Calculated properties

1. HfZrSnN (P$\bar{6}$m2, #187), $\mathrm{Zr_{Hf}}^{0}$, supercell size: 32 atoms, reference: pure elements: PBEsol energy of formation -0.3 eV